[HSE06 hybrid DFT] Sr2ScBiO6 in P21/c, (010) surface, 8.7 Å film: surface energy = 1.19 J/m²
[SOGGA] BaY4In5 in P4/mmm, (101) surface, 11.1 Å film: work function = 3.23 eV
[r2SCAN meta-GGA] monoclinic Cd1 Ge2 O6 Sn1 in C2/c, #15 (remark: doubtful: it includes the strain energy of another functional's geometry): formation energy = -1.57 eV per atom
[r2SCAN meta-GGA] orthorhombic Al1 Co2 Tb2 in Immm, #71 (remark: doubtful: it includes the strain energy of another functional's geometry): formation energy = -0.26 eV per atom
[rVV10] triclinic Au1 H1 Te1 in P-1, #2, point defect Bi(Te), 1 in 12: substitution energy = 0.50 eV
[HSE06 hybrid DFT] tetragonal Co1 Fe2 Ni2 Pt1 (110) in P4mm, #99, 5.5 Å film: calculated band gap = 0.00 eV
[SevenNet-0 (machine-learned potential)] monoclinic Ta1 Te6 Zr2 in C2/m, #12 (remark: doubtful: it includes the strain energy of another functional's geometry): formation energy = -0.71 eV per atom
[DFT (PBEsol)] tetragonal Al3 Co2 Fe1 (110) in P4/mmm, #123, 4.0 Å film: density of states within about 0.2 eV of the Fermi level = 1.027 states/eV per atom, spin polarisation near the Fermi level = -33.68 %, largest spin moment on one atom = 2.154 μB
[r2SCAN+D3(BJ)] VSn2S6 in R-3, sheet, 1 layer (remark: doubtful: the cells may differ in a second way, such as a distortion that only some of them made, so their differences needn't come from the stated change): cleavage energy = 0.33 J/m²
[DFT (PBEsol)] tetragonal O6 Sc1 Ta1 Ti1 (100) in P42nm, #102, 9.4 Å film: surface energy = 1.01 J/m²
[PET-OMat-S (machine-learned potential)] cinnabar-type HgSe, point defect Re(Hg), 1 in 12: substitution energy = 2.25 eV
[r2SCAN meta-GGA] Hf5TaFe4 in P4/mmm, (110) surface, 6.6 Å film (remark: doubtful): surface energy = 2.14 J/m²
[r2SCAN meta-GGA] tetragonal Al5 Co1 Ir4 (101) in P4/mmm, #123, 11.6 Å film (remark: doubtful): surface energy = 3.04 J/m²
[r2SCAN+D3(BJ)] rutile-type CaCl2 (101), 13.9 Å film: ionization energy = 7.58 eV
[r2SCAN meta-GGA] NaCdSbS3 in C2/c, neutral S vacancy (6-fold site), 24-atom cell: largest shift of a host atom = 0.641 Å
[r2SCAN meta-GGA] cubic Ga1 Mo6 Si1 in Pm-3, #200: lattice constant a = 4.911 Å